compound	space group	case	experimental value	theory	remark	result
tetragonal tantalum tetratelluride (TaTe4)	P4/mcc	-	-	DFT-PBEsol	-	formation energy -0.27 eV/atom
Ge2TeSSe2	-	sheet	-	SevenNet-l3i5 (machine-learned potential)	-	energy of mixing from GeSSe and GeTeSe as such sheets 4.107 meV/atom
half-Heusler HfNiSi	-	(110) slab, 8.1 Å film	-	PW91	-	ionization energy 3.62 eV
monoclinic zirconium titanate (ZrTiO4)	P21	-	ZrTiO4 (orthorhombic, Pbcn): density = 5.15 g/cm³ (theoretical density from unit cell)	DFT-PBEsol	-	density 5.321 g/cm³; mean distance to the nearest neighbour 1.986 Å; lattice constant a 4.956 Å; lattice constant b 5.058 Å; lattice constant c 5.124 Å; β of the conventional cell 99.27 °
cubic Cu4OSe	P-43m	-	-	hybrid DFT (HSE06)	-	calculated band gap 2.53 eV
B2NP	P3m1	neutral P-on-N antisite, 36-atom cell, from the pure elements	-	DFT-PBE	-	formation energy 0.06 eV
CaAlSi	-	(11-20) surface slab, about 10 Å thick (on the ordered crystal's own axes), with Mg for the outermost Ca	-	DFT (r2SCAN)	-	work function 4.59 eV
orthorhombic CSi7	Amm2	neutral Si_C defect, 32-atom cell, C-rich	-	DFT-PBE	-	formation energy -1.96 eV
akimotoite (magnesium metasilicate)	R-3	(11-20) slab, 4.7 Å film	-	HSEsol	-	electron affinity 2.23 eV
SrSi2	P4332	(001) surface, 4.9 Å film	-	revTPSS	doubtful: it includes the strain energy of another functional's geometry	surface energy 0.86 J/m2
orthorhombic SnGeO4	Pmn21	Al_Ge defect, 1 in 4	-	DFT-PBE	-	lattice constant a 3.080 Å; lattice constant b 9.327 Å; lattice constant c 4.636 Å; mean distance from the doped site to its 6 nearest neighbours 1.952 Å; change in volume per atom -0.008 %
Mo3SSe3Te2	-	neutral Mo vacancy (next to 2 S, 2 Se and 2 Te) in a sheet, 27-atom cell	-	DFT-PBEsol	doubtful: the k-points may have missed a band edge, or a crossing of bands	electron affinity 4.90 eV
wurtzite magnesia	P63mc	(10-10) slab, 8.6 Å film	MgO (Fm-3m): ionisation energy = 6.7 eV (MIES)	TPSS	-	ionization energy 5.40 eV
ScGaAlN3	Imm2	neutral Ga-on-Al antisite, 30-atom cell, from the pure elements	-	revPBE	doubtful: it includes the strain energy of another functional's geometry	formation energy 2.29 eV
Pb5Ge3Se8	-	two-dimensional crystal	-	HSE06@PBE	doubtful	electron affinity 2.91 eV
α-Bi2Pd	C2/m	(001) slab, 16.8 Å film	-	DFT (r2SCAN)	doubtful: it includes the strain energy of another functional's geometry	surface energy 0.43 J/m2
AlVC2	P3m1	(11-20) surface, 5.1 Å film	-	DFT-PBE	-	calculated band gap 0.00 eV
hexagonal HfReS2Se2	P-6m2	Br_S defect, 1 in 8	-	PBE+D3(BJ)	-	substitution energy 1.19 eV
trigonal InSc5N5Sb	P3m1	Zn_Sc defect (site 5 of 5), 1 in 15	-	DFT-PBE	doubtful: it includes the strain energy of another functional's geometry	substitution energy 4.02 eV
monoclinic AlNbAs2Br2	Pm	-	-	WC	doubtful: the gap is so narrow that the bands may be inverted	mean electron effective mass 0.49 m_e
W3Mo	Cmmm	(010) surface, 4.5 Å film	-	WC	-	work function 4.80 eV
pyrite-type CdS2	Pa-3	-	-	DFT-PBEsol	-	calculated widest gap near the Fermi level 1.104 eV; calculated gap between filled and empty levels 1.104 eV
monoclinic PdPt3Ge4	Pm	-	-	DFT-PBEsol	-	mean distance from Pt to its 10 nearest neighbours 2.732 Å; mean distance from Pd to its 10 nearest neighbours 2.729 Å
CdIn2	C2/m	-	-	DFT-PBEsol	without LO-TO splitting	highest zone-center phonon frequency 111 cm-1